First-principles data

Formula & Space group & Method & Result \\
\hline
barium aluminum tantalate (Ba2AlTaO6) & P-3m1, trigonal & HSE06 & calculated least direct gap 5.00 eV; calculated band gap with spin-orbit coupling 4.98 eV; density 7.35 g/cm³; energy above competing phases 20 meV/atom \\
La3ThW6O24 & P1, triclinic & HSE06 & calculated band gap 1.38 eV \\